| compound | symmetry | case | functional | result |
|---|---|---|---|---|
| Sc2MoO6 | P42/mnm | neutral Mo vacancy, 36-atom cell | DFT-r2SCAN | net μ_spin per cell 2 μ_B; max. atomic spin moment ms 0.798 μ_B |
| InPb2I5 | #69 | Zn incorporated on the In sublattice (Zn_In), substitution level 1/4 | DFT-HSE06 | calculated maximum bandgap in the neighbourhood of the Fermi energy 1.004 eV; calculated gap between the highest occupied and lowest unoccupied levels 1.004 eV; net μ_spin per cell 1 μ_B; max. atomic spin moment ms 0.605 μ_B |
| NaCaClBr2 | Cmcm | (100) surface, 8.2 Å film | HSEsol | IP 7.0 eV |
| antiperovskite Ca3SnO | #221 | Bi incorporated on the Sn sublattice (Bi_Sn), 12.5% Bi substitution | PBE0 | net μ_spin per cell 3 μ_B; max. atomic spin moment ms 0.061 μ_B |
| In5GaP6 | #5 | neutral In-on-P antisite (In_P) (site 1 of 3), 36-atom simulation cell | SCAN+rVV10 | calculated maximum bandgap in the neighbourhood of the Fermi energy 0.355 eV; calculated gap between the highest occupied and lowest unoccupied levels 0.000 eV |
| Nb5Cr4Al | #123 | neutral Cr vacancy defect (Vac_Cr) (site 1 of 2), 40-atom simulation cell | DFT-r2SCAN | average nearest-neighbor outward relaxation at the defect site -0.035 Å; max. displacement of host atoms 0.043 Å |
| ThCr2Si2-type SrCo2Si2 | I4/mmm | (100) surface, 5.8 Å film | DFT-r2SCAN | E_vac − EF 3.7 eV |
| Pd4Si | Fdd2 | Ge substituting for Si, 25% Ge | DFT-r2SCAN | average distance from the impurity site to the 8 nearest atoms 2.579 Å; change in average atomic volume -0.819 % |